Simulation summary

Ca2SF2, (11-20) film, about 10 Å thick (on the ordered crystal's own axes), with Sr for the outermost Ca by r2SCAN meta-GGA → IP 4.14 eV
Ge₂Si₃ (space group C2/c), (001)-oriented surface, 9.3 Å film, hydrogen-capped by r2SCAN meta-GGA → IP 4.96 eV
Zr2N2O (space group I4/mmm), (101) surface, 11.3 Å film by r2SCAN meta-GGA → IP 5.06 eV
InGa₃Se₄, two-dimensional crystal by HSE06 hybrid DFT (remark: doubtful) → IP 6.34 eV
BeTlBr3 (space group C2/m), (001) surface, 21.7 Å film by DFT-LDA → IP 6.59 eV
Ga₆Se₅S, two-dimensional crystal by DFT-LDA (remark: doubtful) → IP 6.07 eV
MgPbS2 (space group C2/m), (100) surface, 5.6 Å film by r2SCAN meta-GGA → IP 4.87 eV
B7N4P3 (space group Cm), sheet, 2 layers by HSE06+D3 (remark: doubtful) → IP 4.85 eV
barium hexafluoroplumbate (space group R3̄), (112̄0)-oriented surface, 7.4 Å film by mBEEF → IP 9.98 eV
CaLaAgSe₃ (space group P2₁/m), (001)-oriented surface, 17.9 Å film by DFT (PBEsol) → IP 4.94 eV
AcAt₃ (space group P6₃/m), (0001)-oriented surface, 4.9 Å film by HSE06 hybrid DFT → IP 6.98 eV
Li4SeO5 (space group C2/c), (001) surface, 3.9 Å film by r2SCAN meta-GGA → IP 5.64 eV
Ca2ZnNAs (space group P21/m), (100) surface, 12.7 Å film by HSE06 hybrid DFT → IP 2.71 eV
NaLiZnO₂ (space group C2/m), (100)-oriented surface, 10.5 Å film by DFT-LDA → IP 4.31 eV
Al5P2Sb3 (space group R3m), (11-20) surface, 4.2 Å film by HSE03 → IP 5.83 eV
MgCd₂Zn₃S₆ (space group P31m), (101̄0)-oriented surface, 5.9 Å film by LAK → IP 6.51 eV
BeCN₂ (space group I4̄2d), (110)-oriented surface, 13.6 Å film by BEEF-vdW → IP 6.82 eV
Bi₂S₂Se (space group Immm), (010)-oriented surface, 5.5 Å film by DFT (PBEsol) → IP 5.36 eV
RuBiSb (space group P2₁/c), (010)-oriented surface, 13.6 Å film by r2SCAN meta-GGA → IP 4.59 eV
CsAsH₂ (space group Cm), (010)-oriented surface, 11.9 Å film by SCAN+rVV10 → IP 3.61 eV
Pb₅SSe₂Te₂ (space group Immm), (100)-oriented surface, 8.8 Å film by vdW-DF2 → IP 4.74 eV
Sr₂SbSnP (space group P2₁/m), (010)-oriented surface, 17.6 Å film by optB88-vdW → IP 3.95 eV
GaAl4As5 (space group I-4m2), (100) surface, 4.0 Å film by DFT-LDA → IP 5.65 eV
In2ZrSe3 (space group P21/m), sheet, 1 layer by rVV10 → IP 4.28 eV